Calculations on the La5AuTe4(001) surface (I4/m, tetragonal) with DFT-r2SCAN yield a surface energy per unit area of 0.51 J/m².
With DFT-r2SCAN, we obtain for the Sr3Mg6Si5(11-22) surface (P6_3/m, hexagonal) (remark: may be polar) a surface energy per unit area of 0.83 J/m².